{"compound": "KSnO2", "space_group": "P-1, no. 2", "method": "r2SCAN meta-GGA", "mean Li half-cell voltage on discharge to 1.5 V [V]": 1.72, "Li storage capacity down to 1.5 V [mAh/g]": 99, "ΔV/V (Li half-cell, discharged to 1.5 V) [%]": 15, "fraction of the capacity that full reduction of Sn could account for [%]": 100}
{"compound": "delafossite YCuO2", "space_group": "R-3m", "method": "r2SCAN meta-GGA", "mean Li half-cell voltage on discharge to 1.5 V [V]": 2.25, "Li storage capacity down to 1.5 V [mAh/g]": 145, "ΔV/V (Li half-cell, discharged to 1.5 V) [%]": -1, "fraction of the capacity that full reduction of Cu could account for [%]": 100}